Simulation summary

| compound | space group | system | method | a-axis lattice thermal conductivity of a single 100 nm grain [W m⁻¹ K⁻¹] | phonon thermal conductivity in the b direction inside one 100 nm grain [W m⁻¹ K⁻¹] | intragrain lattice thermal conductivity along c for a grain size of 100 nm [W m⁻¹ K⁻¹] |
|---|---|---|---|---|---|---|
| monoclinic BaMo2(P2O7)2 | C2/c | at 600 K | r2SCAN+U | 1.2 | 0.81 | 1.1 |
| monoclinic Ba2GaSbO | P2_1/m | at 600 K | r2SCAN+rVV10 | 0.86 | 1.3 | 0.78 |